DFT results

compound & case & functional & magnetization integrated over the atomic spheres of the AlF$_{2}$ at 91.7 fs [μ_B] \\
\hline
fluorinated α-Al2O3(0001), with 5.1 terminal F and 5.1 bridging F per nm² & recoil ejection of AlF2 from the surface, kick along the outward normal to the group AlF2 as a whole with ligands that it shared with its neighbours, which has 2 Al-O and 2 F-Al bonds to the surface and whose Al lies 1.61 Å below the highest atom, 1.37 nm² cell at 0 K, one trajectory after a recoil of 14.82 eV & r2SCAN molecular dynamics & 0.00 \\